r²SCAN ΔSCF on r²SCAN+rVV10 geometries run on bare Si(111), with adatoms and rest atoms (2×2), Al atom (in C2H6Al; bonded to 2 C, and to 2 Si of the surface) of reacted AlMe3 (split into C2H6Al (on Si) and CH3 (on Si)), coverage 0.65 per nm² (remark: its lab check passed, but had no case like this; the real surface's full reconstruction is left out; its calibration, in a metal, may not carry over; other products may be lower) finished: core-level Al 2p3/2 binding energy (from the vacuum level of the adsorbate-free surface, calibrated to one measured line) = 76.88 eV
transition-state theory on r²SCAN+rVV10 run on one Ru atom adsorbed on the Au(111) slab with an applied equibiaxial tensile strain of 1.5% (remark: not checked against measurements) finished: rate per path of hopping in the easiest direction (25 °C) = 4.2e+10 s⁻¹, rate per path of hopping in the easiest direction (100 °C) = 9.6e+10 s⁻¹
r²SCAN run on complex of one nitrogen vacancy and 2 hydrogen atoms near the interface of Al2SiO5 on GaN(0001), 1.5 Å into the GaN from interface 1, the Ga face, (0001), of GaN against Al2SiO5 (remark: one site in one model; a metastable level in HSE06; the defect moves or rebonds away from this site; includes a wider rearrangement of the stack; the same calculation in HSE06 missed its lab check) finished: transition level above valence band of GaN (+3/+2) = 1.81 eV
HSE06 on r²SCAN+rVV10 geometries run on layered hexagonal (held flat) Al0.67Sc0.33N with Zn on 2.08% of the cation sites and Hf on 2.08% of the cation sites, stress-free, one quasi-random Al30Sc16HfZnN48 cell (remark: not checked against measurements) finished: highest filled level relative to the wurtzite phase's (aligned at the anions) = 0.98 eV, lowest empty level relative to the wurtzite phase's (aligned at the anions) = -0.56 eV
r²SCAN on HSE06 geometries run on bixbyite indium(III) oxide, Zr incorporated on the In sublattice paired with Zn incorporated on the In sublattice (Zr_In–Zn_In), charge +1, spin 1/2, on the In site with 6 O at a mean 2.19 Å and the In site with 6 O at a mean 2.19 Å, about C1 symmetry, nucleus: Zr with 6 O at 2.06 to 2.19 Å, part of the defect, 6.17 Å from the atom with the most spin (remark: the isotropic part lacks core polarization; in a test radical the isotropic part was over 25% off the all-electron value) finished: axial ⁹¹Zr hyperfine coupling b (A∥ = a + 2b) = -0.13 MHz
LAK run on Nb7B4C4 in Immm, r2SCAN structure, axes a < b < c finished: ballistic conductance per area (across the (001) plane) = 0.158 ×10¹⁵ S/m², ballistic conductance per area (across the (100) plane) = 0.473 ×10¹⁵ S/m², ballistic conductance per area (across the (010) plane) = 0.422 ×10¹⁵ S/m², ballistic conductance per area (across the (110) plane) = 0.431 ×10¹⁵ S/m², ballistic conductance per area (across the (101) plane) = 0.471 ×10¹⁵ S/m², ballistic conductance per area (across the (011) plane) = 0.421 ×10¹⁵ S/m²
r²SCAN on r²SCAN+rVV10 geometries run on α-cristobalite SiO2 (101) with silanol number αOH = 4.9 nm⁻² (single silanols), C atom (in C5H5MgO3; bonded to H and 2 C; C-C 1.34 to 1.49 Å) of the adsorbed product of the step O-Mg(C5H5)* + O3 → O-Mg(C5H5O3)* (earlier: MgCp2 binds at O-H and loses Cp as CpH), coverage 0.61 per nm² (remark: the product may have lower forms) finished: Bader charge of C (ground state) = 0.10 e, Bader charge of C (with the core hole, counting its charge) = -1.18 e, adsorbate's gain of Bader electrons with the core hole (which overstates the charge transfer) = 0.08
DD-r²SCAN run on beta-gallium(III) oxide, O-site vacancy paired with C incorporated on the O sublattice (V_O–C_O), on the O site with 4 Ga neighbours at a mean 2.01 Å and the O site with 3 Ga neighbours at a mean 1.87 Å, net spin 1 μB at charge +3 and 0 μB at charge +2 (remark: one charge is never the lowest (negative U); the pair isn't bound at some charges; such values missed their lab check) finished: relaxation energy (charge +3, from the geometry of charge +2) = 1.27 eV, Huang Rhys factor (charge +3, from the geometry of charge +2) = 31, effective phonon energy (charge +3, along the +3/+2 configuration coordinate) = 35 meV, relaxation energy (charge +2, from the geometry of charge +3) = 1.36 eV, Huang Rhys factor (charge +2, from the geometry of charge +3) = 31, effective phonon energy (charge +2, along the +3/+2 configuration coordinate) = 39 meV